Simulation summary

[PBE+U] Eu2Bi2O5 (space group P2_1/c, no. 14): net magnetization = 1.56 Bohr magnetons per atom
[HSE03] SnGeSi4 (space group P-1, no. 2): theoretical band-gap energy = 0.84 eV
[DFT (PBEsol)] PbFCl-type neodymium oxychloride, +1.5% uniaxial strain along [100], other dimensions held: average DOS within approximately ±0.2 eV of the Fermi level = 1.919 states/eV per atom, spin polarisation of the electronic states near the Fermi level = 100 %, largest single-site spin moment (m_max) = 2.859 Bohr magnetons, E(ε) − E(0) = 1.645 meV atom⁻¹, axial stress under uniaxial loading (tensile positive) = 2.205 GPa
[DFT (PBEsol)] Cr2HfTiN4 (space group P2/m), +3.6% shear strain between [100] and [010] (remark: doubtful): net magnetization = 0.52 Bohr magnetons per atom